Computed values

Calculations on an O atom (neighbours Ga at 1.86 Å (which has 4 O), In at 2.12 Å (5 O), In at 2.37 Å (6 O); 2.2 Å from the defect) at an O vacancy (charge +2; the missing O was bonded to 2 In and 1 Ga; nearest metals Ga at 1.9 Å, In at 2.2 Å, In at 2.2 Å, In at 3.4 Å and In at 3.8 Å) in amorphous In-Ga-Zn-O (In:Ga:Zn = 3:1:1) with DFT (r2SCAN) (remark: not checked against measurements; a learned potential made the glass; includes a lasting rearrangement of the glass; without the cell's charged background, about 0.2 eV higher per unit of positive charge; with the core hole its sign may differ) yield an initial-state ΔBE(O 1s) vs. the O mean in the defect-free film of 0.26 eV and an initial-state O 1s core-level shift (CLS) from the same atom's binding energy in the pristine structure of 0.66 eV.